Simulation summary

Calculations on B4PAsSb2 [Pmm2] with GGA-PBEsol (remark: without LO-TO splitting) yield a top zone-centre optical mode of 699 cm^-1.
With PET-OMAD-S+D3(BJ) (machine-learned potential), we obtain for Sc2In2YN5 [R3m] (remark: without LO-TO splitting) a top zone-centre optical mode of 633 cm^-1.
Calculations on SrRuFeB2 [I-4m2] with GGA-PBEsol (remark: without LO-TO splitting) yield a top zone-centre optical mode of 663 cm^-1.
Calculations on KInSe2 [I-4m2] with PET-OMat-S+D3(BJ) (machine-learned potential) (remark: without LO-TO splitting) yield a top zone-centre optical mode of 225 cm^-1.
With r2SCAN meta-GGA, we obtain for In8N5P3 [P3m1] (remark: without LO-TO splitting) a top zone-centre optical mode of 543 cm^-1.
Calculations on Ga2Al2P3Sb [C2] (at 1.5 GPa) with HSE06 hybrid DFT (remark: without LO-TO splitting) yield a top zone-centre optical mode of 449 cm^-1.
Calculations on Hf3VN4 [Pmm2] with GGA-PBEsol (remark: without LO-TO splitting) yield a top zone-centre optical mode of 699 cm^-1.
Calculations on Pt3Cu2 [R-3m] with HSE06 hybrid DFT (remark: without LO-TO splitting) yield a top zone-centre optical mode of 229 cm^-1.
With r2SCAN meta-GGA, we obtain for PdAl2 [Fm-3m] (+2.4% biaxial strain in the (001) plane) (remark: without LO-TO splitting) a top zone-centre optical mode of 303 cm^-1.
Calculations on RbLiGa2S4 [I-4] with GGA-PBEsol (remark: without LO-TO splitting) yield a top zone-centre optical mode of 359 cm^-1.
Calculations on ordered Mo1.5W0.5N [Pmm2] (+2% uniaxial strain along [001], other dimensions held) with HSE06 hybrid DFT (remark: without LO-TO splitting) yield a top zone-centre optical mode of 587 cm^-1.
Calculations on Sc3Zn2Ga [P-3m1] with PET-OMat-S (machine-learned potential) (remark: without LO-TO splitting) yield a top zone-centre optical mode of 230 cm^-1.